Within rev-vdW-DF2, ruthenium acetylacetonate, Ru(acac)3, on clean W(110) (not dissociated, surface concentration 0.67E14 cm-2) (remark: partly dissociated, with a bond stretched by over 18%; at best metastable, as a reacted form is lower in r2SCAN+rVV10) is found to have a shortest bond from adsorbate Ru to surface W of 2.66 Å.